DFT results

- monoclinic barium vanadium oxide BaV4O9 (P2/c): DFT-HSE06 calculated minimum direct band gap 2.73 eV, density 4.75 g/cm³, energy above the lowest-energy combination of other phases 21 meV atom⁻¹
- tetragonal ordered Mg0.5Cd0.5Te (P-4m2): r2SCANh calculated minimum direct band gap 2.50 eV, density 4.72 g/cm³, energy above the lowest-energy combination of other phases 2 meV atom⁻¹
- rhombohedral HgInAsSe (R3m): DFT-HSE06 calculated minimum direct band gap 0.17 eV, density 6.73 g/cm³, energy above the lowest-energy combination of other phases -10 meV atom⁻¹
- Hg2Nb2O7 pyrochlore: DFT-HSE06 calculated minimum direct band gap 2.65 eV, density 8.13 g/cm³, energy above the lowest-energy combination of other phases 4 meV atom⁻¹
- tetragonal AgAl3As2Se2 (P-4m2): HSE06+D3 calculated minimum direct band gap 2.21 eV, calculated Eg^SOC 2.09 eV, density 4.49 g/cm³, energy above the lowest-energy combination of other phases 33 meV atom⁻¹
- tetragonal strontium gallium bromide SrGa2Br6 (P42/m): DFT-HSE06 calculated minimum direct band gap 4.55 eV, calculated Eg^SOC 4.49 eV
- monoclinic zirconium tin oxide ZrSnO4 (P2/c): DFT-HSE06 calculated minimum direct band gap 5.47 eV
- rhombohedral ordered In0.5Ga0.5As0.5P0.5 (R3m): r2SCAN+rVV10 calculated minimum direct band gap 0.35 eV
- Ag2SnTe2S (Cc): DFT-HSE06 calculated minimum direct band gap 0.59 eV, calculated Eg^SOC 0.50 eV
- orthorhombic silver bismuth oxide Ag4Bi2O5 (Pnna): DFT-HSE06 calculated minimum direct band gap 2.91 eV, calculated Eg^SOC 2.75 eV
- Pr2Zr2O7 pyrochlore: DFT-HSE06 (remark: 4f levels left out) calculated minimum direct band gap 5.32 eV, calculated Eg^SOC 5.26 eV
- orthorhombic rubidium nickel arsenide Rb2NiAs2 (Cmcm): DFT-HSE06 calculated minimum direct band gap 1.59 eV, calculated Eg^SOC 1.55 eV